r2SCAN+rVV10 on rev-vdW-DF2 geometries gives an ordered monolayer of the amine C12H27N (R-NH2 → RNH2*, R = dodecyl) on bare (110)-oriented molybdenum surface (4.09 molecules per square nanometre, with 2 in the computational cell) (remark: this kind of calculation missed its lab check; such changes were mostly too negative) a coating-induced work function change of -2.56 eV.

rev-vdW-DF2 gives an ordered monolayer of the amine C6H7N (R-NH2 → RNH2*, R = phenyl) on bare (111)-oriented copper surface (3.64 molecules per square nanometre, with 1 in the computational cell) (remark: this kind of calculation missed its lab check; such changes were mostly too negative) a coating-induced work function change of -1.77 eV.

rev-vdW-DF2 gives an ordered monolayer of the thiol C12H10S (R-SH → RS* + H*, R = biphenyl-4-yl, H* on a surface anion) on clean anatase TiO$_2$(101) surface (5.17 molecules per square nanometre, with 2 in the computational cell) (remark: this kind of calculation missed its lab check; such changes were mostly too negative) a coating-induced work function change Δφ from the vacuum level shift under flat-band conditions of -1.11 eV.

rev-vdW-DF2 predicts that an ordered monolayer of the thiol C2H6S (R-SH → RS* + H*, R = ethyl, H* on a surface anion) on clean (0001) facet of α-phase Al$_2$O$_3$ (5.11 molecules per square nanometre, with 1 in the computational cell) (remark: this kind of calculation missed its lab check; such changes were mostly too negative) has a coating-induced work function change Δφ from the vacuum level shift under flat-band conditions of 0.51 eV.

rev-vdW-DF2 predicts that an ordered monolayer of the carboxylic acid C12H24O3 (R-COOH → RCOO* + ½ H2, R = 11-hydroxyundecyl) on bare Ru(0001) (4.54 molecules per nm², 2 per cell) (remark: this kind of calculation missed its lab check; such changes were mostly too negative) has a coating-induced work function change of -1.88 eV.

r2SCAN+rVV10 on rev-vdW-DF2 geometries predicts that an ordered monolayer of the thiol C2H6S (R-SH → RS* + ½ H2, R = ethyl) on bare (110)-oriented tungsten surface (4.04 molecules per square nanometre, with 2 in the computational cell) (remark: this kind of calculation missed its lab check; such changes were mostly too negative) has a coating-induced work function change of -2.22 eV.